Simulation summary

- MgGa₁₂ [Im3̄], neutral Bᵢ, 52-atom cell, Mg-rich: AM05 (remark: doubtful: it includes the strain energy of another functional's geometry) E_form 1.80 eV